DFT results

Mo2SSe3, sheet by GGA-PBE -> hole mass (harmonic mean over directions) 0.640 m_e